Simulation summary

r2SCAN with semicore states run on amorphous phase of In-Ga-Zn-O with 1:4:1 cation stoichiometry, O atom (bonded to 3 Ga at 1.87 to 2.09 Å), defect-free, melt-quenched sample 4 (remark: such values missed their lab check; a learned potential made the glass) finished: ¹⁷O NMR quadrupolar coupling parameter C_Q = 5.11 MHz
LAK on r2SCAN geometries run on a-Ga2O3, O atom (bonded to 3 Ga at 1.84 to 2.10 Å) (the lower in coupling of 2 such), defect-free, melt-quenched sample 7 (remark: such values missed their lab check; a learned potential made the glass) finished: ¹⁷O NMR quadrupolar coupling parameter C_Q = 4.18 MHz
LAK on r2SCAN geometries run on amorphous In-Ga oxide (In:Ga = 2:1), O atom (bonded to 3 In and 1 Ga; 3.12 Å from the defect) at interstitial H (charge +1; as a hydroxyl; nearest metals In at 2.5 Å, In at 2.6 Å, Ga at 2.6 Å, In at 3.0 Å and In at 3.3 Å) (remark: such values missed their lab check; a learned potential made the glass) finished: ¹⁷O NMR quadrupolar coupling parameter C_Q = -1.77 MHz
r2SCAN with semicore states run on amorphous In-Ga-Zn oxide (In:Ga:Zn = 1:2:1), O atom (bonded to 2 Ga and 1 Zn at 1.87 to 1.96 Å), defect-free, quenched sample 7 (remark: such values missed their lab check; a learned potential made the glass; the sign means little, as η is near 1) finished: ¹⁷O NMR quadrupolar coupling parameter C_Q = 5.18 MHz
DFT-r2SCAN run on amorphous ternary oxide containing indium and gallium in a mole ratio of 1 to 2, O atom (bonded to 1 In and 2 Ga; to 3 Ga without the defect; 1.89 Å from the defect) at an O vacancy (charge +2; the missing O was bonded to 2 In and 1 Ga; nearest metals In at 1.6 Å, Ga at 2.6 Å, In at 2.6 Å, Ga at 3.1 Å and Ga at 3.6 Å) (remark: such values missed their lab check; a learned potential made the glass; includes a lasting rearrangement of the glass) finished: ¹⁷O NMR quadrupolar coupling parameter C_Q = 7.13 MHz, asymmetry η_Q of the quadrupole coupling tensor = 0.25
DFT-r2SCAN run on amorphous Ga-Zn oxide (Ga:Zn = 2:1), O atom (bonded to 3 Ga and 1 Zn; to 2 Ga and 1 Zn without the defect; 3.07 Å from the defect) at an O vacancy holding one H (charge +1; as H on metal; the missing O was bonded to 2 Ga and 1 Zn; nearest metals Ga at 1.7 Å, Zn at 1.8 Å, Ga at 3.0 Å, Zn at 3.3 Å and Ga at 3.5 Å) (remark: such values missed their lab check; a learned potential made the glass) finished: ¹⁷O NMR quadrupolar coupling parameter C_Q = 2.34 MHz, asymmetry η_Q of the quadrupole coupling tensor = 0.50
LAK on r2SCAN geometries run on amorphous phase of In-Ga-Zn-O with 2:1:3 cation stoichiometry, O atom (of a hydroxyl; neighbours Zn at 2.06 Å (which has 4 O), Zn at 2.07 Å (4 O), In at 2.27 Å (5 O); H at 0.967 Å; 0.97 Å from the defect) at an O vacancy holding two H (charge +2; as one H on metal and a hydroxyl; the missing O was bonded to 3 In and 1 Zn; nearest metals In at 2.1 Å, In at 2.1 Å, Zn at 2.5 Å, In at 2.6 Å and Zn at 3.2 Å) (remark: such values missed their lab check; a learned potential made the glass) finished: ¹⁷O NMR quadrupolar coupling parameter C_Q = -7.42 MHz, asymmetry η_Q of the quadrupole coupling tensor = 0.14
LAK on r2SCAN geometries run on amorphous ternary oxide containing indium and zinc in a mole ratio of 5 to 1, O atom (bonded to 3 In and 1 Zn; 3.65 Å from the defect) at interstitial H (charge -1; as H on metal; nearest metals In at 1.8 Å, In at 1.9 Å, In at 2.1 Å, Zn at 3.1 Å and In at 3.4 Å) (remark: such values missed their lab check; a learned potential made the glass; the structure isn't a minimum in HSE06; usually not the lowest form at this charge) finished: ¹⁷O NMR quadrupolar coupling parameter C_Q = 3.05 MHz
r2SCAN with semicore states run on amorphous Ga-Zn oxide (Ga:Zn = 5:1), O atom (bonded to 2 Ga and 1 Zn at 1.84 to 2.06 Å), defect-free, quenched sample 3 (remark: such values missed their lab check; a learned potential made the glass) finished: ¹⁷O NMR quadrupolar coupling parameter C_Q = 5.11 MHz
r2SCAN with semicore states run on amorphous ternary oxide containing indium and gallium in a mole ratio of 1 to 1, O atom (bonded to 3 Ga at 1.84 to 1.94 Å), defect-free, melt-quenched sample 8 (remark: such values missed their lab check; a learned potential made the glass) finished: ¹⁷O NMR quadrupolar coupling parameter C_Q = 4.71 MHz
DFT-r2SCAN run on amorphous In-Ga-Zn oxide (In:Ga:Zn = 1:1:2), O atom (bonded to 2 Ga and 1 Zn; 3.66 Å from the defect) at an O vacancy (charge 0; the missing O was bonded to 2 Ga and 1 Zn; nearest metals Zn at 1.5 Å, Ga at 1.8 Å, Ga at 2.1 Å, Zn at 3.1 Å and Zn at 3.3 Å) (remark: such values missed their lab check; a learned potential made the glass; includes a lasting rearrangement of the glass) finished: ¹⁷O NMR quadrupolar coupling parameter C_Q = 5.06 MHz, asymmetry η_Q of the quadrupole coupling tensor = 0.67
r2SCAN with semicore states run on amorphous ternary oxide containing gallium and zinc in a mole ratio of 1 to 2, O atom (bonded to 1 Ga and 2 Zn at 1.81 to 1.94 Å), defect-free, melt-quenched sample 3 (remark: such values missed their lab check; a learned potential made the glass) finished: ¹⁷O NMR quadrupolar coupling parameter C_Q = 4.66 MHz
r2SCAN with semicore states run on amorphous phase of In-Ga-Zn-O with 3:2:1 cation stoichiometry, O atom (bonded to 2 In and 1 Zn at 1.89 to 2.07 Å), defect-free, melt-quenched sample 8 (remark: such values missed their lab check; a learned potential made the glass) finished: ¹⁷O NMR quadrupolar coupling parameter C_Q = 4.18 MHz
DFT-r2SCAN run on amorphous phase of In-Ga-Zn-O with 1:3:2 cation stoichiometry, O atom (bonded to 1 In and 2 Ga; 3.38 Å from the defect) at an O vacancy (charge +2; the missing O was bonded to 2 Ga; nearest metals Ga at 1.6 Å, Ga at 2.7 Å, Zn at 2.8 Å, Ga at 3.1 Å and In at 3.5 Å) (remark: such values missed their lab check; a learned potential made the glass; includes a lasting rearrangement of the glass) finished: ¹⁷O NMR quadrupolar coupling parameter C_Q = 5.51 MHz, asymmetry η_Q of the quadrupole coupling tensor = 0.55
DFT-r2SCAN run on amorphous phase of In-Ga-Zn-O with 2:3:1 cation stoichiometry, O atom (bonded to 2 Ga; 3.30 Å from the defect) at an O vacancy holding one H (charge -1; as H on metal; the missing O was bonded to 2 In, 1 Ga and 1 Zn; nearest metals In at 1.7 Å, Zn at 2.2 Å, Ga at 2.3 Å, In at 3.1 Å and Ga at 3.4 Å) (remark: such values missed their lab check; a learned potential made the glass; it may ionize in a larger cell; metals trap two of the electrons, and in HSE06 such forms are almost never as stable as charge +1) finished: ¹⁷O NMR quadrupolar coupling parameter C_Q = -5.29 MHz, asymmetry η_Q of the quadrupole coupling tensor = 0.52
LAK on r2SCAN geometries run on amorphous ternary oxide containing indium and gallium in a mole ratio of 1 to 5, O atom (bonded to 1 In and 3 Ga; to 3 Ga without the defect; 2.55 Å from the defect) at an O vacancy holding two H (charge +2; as one H on metal and a hydroxyl; the missing O was bonded to 1 In and 2 Ga; nearest metals Ga at 1.8 Å, Ga at 1.9 Å, In at 2.3 Å, Ga at 3.1 Å and Ga at 3.3 Å) (remark: such values missed their lab check; a learned potential made the glass) finished: ¹⁷O NMR quadrupolar coupling parameter C_Q = 3.34 MHz
DFT-r2SCAN run on amorphous In-Zn oxide (In:Zn = 2:1), O atom (bonded to 3 In and 1 Zn; to 2 In and 1 Zn without the defect; 3.60 Å from the defect) at interstitial H (charge -1; as a hydroxyl; nearest metals Zn at 2.3 Å, In at 2.5 Å, In at 2.7 Å, In at 2.8 Å and In at 2.9 Å) (remark: such values missed their lab check; a learned potential made the glass; it may ionize in a larger cell; metals trap two of the electrons, and in HSE06 such forms are almost never as stable as charge +1) finished: ¹⁷O NMR quadrupolar coupling parameter C_Q = -3.05 MHz, asymmetry η_Q of the quadrupole coupling tensor = 0.89
LAK on r2SCAN geometries run on amorphous ternary oxide containing gallium and zinc in a mole ratio of 1 to 5, O atom (bonded to 4 Zn at 1.94 to 1.97 Å), defect-free, melt-quenched sample 3 (remark: such values missed their lab check; a learned potential made the glass) finished: ¹⁷O NMR quadrupolar coupling parameter C_Q = 1.67 MHz
LAK on r2SCAN geometries run on amorphous phase of In-Ga-Zn-O with 3:1:1 cation stoichiometry, O atom (bonded to 3 In and 1 Zn; 3.12 Å from the defect) (the higher in coupling of 2 such) at an O vacancy holding one H (charge -1; as H on metal; the missing O was bonded to 2 In and 2 Zn; nearest metals Zn at 1.8 Å, Zn at 1.9 Å, In at 2.1 Å, In at 2.6 Å and Zn at 3.7 Å) (remark: such values missed their lab check; a learned potential made the glass; it may ionize in a larger cell; metals trap two of the electrons, and in HSE06 such forms are almost never as stable as charge +1) finished: ¹⁷O NMR quadrupolar coupling parameter C_Q = 1.59 MHz
HSE06 on r2SCAN geometries run on amorphous In-Zn oxide (In:Zn = 1:2), O atom (bonded to 2 In and 2 Zn; 3.08 Å from the defect) at interstitial H (charge +1; as a hydroxyl; nearest metals Zn at 2.3 Å, Zn at 2.5 Å, Zn at 2.5 Å, In at 2.6 Å and Zn at 2.7 Å) (remark: such values missed their lab check; a learned potential made the glass; the sign means little, as η is near 1) finished: ¹⁷O NMR quadrupolar coupling parameter C_Q = 1.96 MHz
HSE06 on r2SCAN geometries run on amorphous phase of In-Ga-Zn-O with 10:1:1 cation stoichiometry, O atom (bonded to 2 In and 1 Ga; 2.68 Å from the defect) at interstitial H (charge -1; as H on metal; nearest metals In at 1.8 Å, Zn at 2.7 Å, In at 2.9 Å, In at 3.3 Å and Ga at 3.3 Å) (remark: such values missed their lab check; a learned potential made the glass; the structure isn't a minimum in HSE06; usually not the lowest form at this charge) finished: ¹⁷O NMR quadrupolar coupling parameter C_Q = 3.77 MHz
LAK on r2SCAN geometries run on amorphous In-Ga oxide (In:Ga = 3:1), O atom (bonded to 3 In and 1 Ga; 2.62 Å from the defect) at an O vacancy holding two H (charge +2; as one H on metal and a hydroxyl; the missing O was bonded to 3 In and 1 Ga; nearest metals In at 2.1 Å, Ga at 2.2 Å, In at 2.2 Å, In at 2.5 Å and In at 3.4 Å) (remark: such values missed their lab check; a learned potential made the glass) finished: ¹⁷O NMR quadrupolar coupling parameter C_Q = -2.28 MHz
DFT-r2SCAN run on amorphous In-Ga-Zn oxide (In:Ga:Zn = 3:1:2), O atom (bonded to 3 In and 1 Zn; to 2 In and 1 Zn without the defect; 2.74 Å from the defect) at interstitial H (charge +1; as a hydroxyl; nearest metals Zn at 2.5 Å, In at 2.5 Å, In at 2.8 Å, In at 2.9 Å and Ga at 2.9 Å) (remark: such values missed their lab check; a learned potential made the glass; the sign means little, as η is near 1) finished: ¹⁷O NMR quadrupolar coupling parameter C_Q = 3.27 MHz, asymmetry η_Q of the quadrupole coupling tensor = 0.98
DFT-r2SCAN run on amorphous In-Zn oxide (In:Zn = 1:1), O atom (bonded to 1 In and 3 Zn; 3.08 Å from the defect) at an O vacancy holding one H (charge -1; as H on metal; the missing O was bonded to 1 In and 2 Zn; nearest metals Zn at 1.8 Å, In at 2.4 Å, Zn at 2.4 Å, In at 3.4 Å and Zn at 3.7 Å) (remark: such values missed their lab check; a learned potential made the glass; it may ionize in a larger cell; metals trap two of the electrons, and in HSE06 such forms are almost never as stable as charge +1) finished: ¹⁷O NMR quadrupolar coupling parameter C_Q = -2.46 MHz, asymmetry η_Q of the quadrupole coupling tensor = 0.18